Simulation summary

With r2SCAN+rVV10, we obtain for the band of the Si-N stretch of NH2 bonded to Si (mixed with the antisymmetric Si-N stretch of NH bonded to two Si; 3 modes per cell) at the reacting site after the step N-H* + N-Hf(NH2)3* → (N)2Hf(NH2)2* + NH3 (earlier: HfCl4 binds at N-H and loses Cl as HCl, then NH3 replaces the grafted group's Cl with NH2, releasing HCl (three times)) on β-Si<sub>3</sub>N<sub>4</sub>(0001) surface terminated with 6.0 NH<sub>2</sub> and 6.0 NH per nm² (1.5 nm² cell) (remark: the product may have lower forms) a d<sub>avg</sub> of the bonds involved in the stretching mode of 1.718 Å and a Cartesian IFC between the bonded atoms in the bond direction of 21.2 eV/Å². Calculations on Sr on Hf's site next to Ta on Hf's site in monoclinic HfO2 in P21/c (charge -2, spin 1/2, about C1 symmetry, nucleus: Sr with 7 O at 2.28 to 2.47 Å, part of the defect, 3.32 Å from the atom with the most spin) with HSE06 (remark: the isotropic part lacks core polarization) yield an a<sub>iso</sub>(⁸⁷Sr) of -0.03 MHz and a dipolar hyperfine coupling constant T of ⁸⁷Sr (A∥ = a<sub>iso</sub> + 2T) of -0.10 MHz.